At the PBEsol on HSE06 geometries level, C on O's site next to Mg on Hf's site in HfZrO4 (space group Pc) (polar orthorhombic phase, Hf and Zr in alternate (001) planes, charge +1, spin 1/2, on the O site with 2 Hf and 1 Zr at a mean 2.11 Å, about C1 symmetry, nucleus: Zr with 7 O at 2.10 to 2.30 Å, 2.98 Å from the atom with the most spin) (remark: this charge is never the stable one) shows a quadrupole interaction constant eQV_zz/h for zirconium-91 of 25.0 MHz and a spin density integrated over the atom's Voronoi cell of 0.015 electrons.

According to r2SCAN, the recoil ejection of Si from the surface of bare NiSi(010), in the setting Pnma, whose b is the shortest axis (kick along the outward normal to the Si atom, which has 4 Si-Ni and 1 Si-Si bonds to the surface and lies 0.01 Å below the highest atom, 1.13 nm² cell at 0 K) has a ⟨d(Si-Ni)⟩ to the surface before the kick of 2.33 angstrom, a length of its Si-Si bond to the surface (before the kick) of 2.46 Å, an atoms-in-molecules (AIM) charge on the kicked Si before the impulse of 0.30 e, an average Bader charge on the bonded Ni neighbours prior to recoil of -0.44 e and an average Bader charge on the bonded Si neighbours prior to recoil of 0.50 e.

At the HSE06 on r2SCAN geometries level, interstitial Zn at the Sb core of the 30° Shockley partial in GaSb (space group #216) (Burgers vector 1/6⟨112⟩, line along ⟨110⟩, glide plane (111), core structure: glide set, with its core atoms paired along the line, one defect per 17.3 Å of line) (remark: not checked against measurements; an electronic state is unsure) shows a most stable charge state at the dislocation core with the Fermi level at mid-gap of 0.00 e, a thermodynamically stable defect charge state in bulk, midgap Fermi level of 0.00 e and a Fermi level above the bulk VBM at which the defect in the bulk changes between charge states +2 and 0 of 0.02 eV.

According to r2SCAN+rVV10 on rescaled rev-vdW-DF2 geometries, interstitial B in the subsurface of Al/Rh-terminated RhAl(110) (areal boron concentration 1.3 nm⁻², lowest-energy configuration with the atom in the first 2.15 Å below the surface) (remark: the same calculation in rev-vdW-DF2 missed its lab check on pure metals) has an absorption energy of B relative to BH3(g) − 3/2 H2(g) (negative = exothermic) of 0.57 eV and an energy difference ΔE with respect to B at the surface adsorption site of 0.99 eV.

At the ωB97M-V/SMD//B3LYP-D4 level, the breaking of the In-O bond in [In(OH)3-OSi(OH)3]⁻ (a model cluster for indium silicate) by HF in aqueous solution (3 additional explicit waters, etchant concentration 1 mol/L, via initial coordination of the entering group to the metal) (remark: this method missed its lab check; includes the metal's uptake of water; the metal may hold too few waters; forms with a further bridge, which can be much lower, were left out) shows an electronic energy of the product complex relative to the isolated reactants of -94.1 kJ mol⁻¹.

At the LAK on r2SCAN geometries level, an O atom (bonded to 4 In; 3.69 Å from the defect) at an O vacancy holding one H (charge +1; as H on metal; the missing O was bonded to 3 In and 1 Zn; nearest metals In at 1.8 Å, In at 2.0 Å, Zn at 2.2 Å, In at 2.4 Å and In at 3.4 Å) in amorphous In-Zn oxide (In:Zn = 5:1) (remark: such values missed their lab check; a learned potential made the glass; includes a lasting rearrangement of the glass) shows a ¹⁷O quadrupolar coupling constant C_Q of 2.63 MHz.

According to ωB97M-V//ωB97X-D3(BJ), the gas-phase silylation Ta(CH3)3Cl2 + Si2H6 → Ta(SiH3)(CH3)2Cl2 + SiH3CH3 (remark: not checked against measurements) has an enthalpy of reaction at 298 K of -4.3 kJ mol⁻¹, a ΔG_rxn (100 °C, 1 bar) of -7.9 kJ mol⁻¹, a ΔG_rxn (200 °C, 1 bar) of -8.9 kJ mol⁻¹, a ΔG_rxn (300 °C, 1 bar) of -9.8 kJ mol⁻¹ and a ΔG_rxn (400 °C, 1 bar) of -10.7 kJ mol⁻¹.

At the HSE06 level, Zr_Hf-N_i in monoclinic HfO2 (space group #14) (charge +2, spin 1/2, about C1 symmetry, nucleus: N with 2 O at 1.35 to 1.36 Å, 1 Zr at 2.40 Å and 3 Hf at 2.59 to 2.93 Å, part of the defect and with the most spin) shows a p-orbital spin population in the atom's PAW sphere of 0.503 electrons.